When Nb3Mn5Co3Zn [P3m1, no. 156] is calculated with BLYP, the density of states within about 0.4 eV of the Fermi level is 1.157 states/eV per atom, the spin polarisation near the Fermi level is -4.51 % and the largest spin moment on one atom is 0.859 μB. We ran r²SCAN on Y2IrZn [P4/mmm, no. 123] and found that its density of states within about 0.2 eV of the Fermi level is 0.595 states/eV per atom.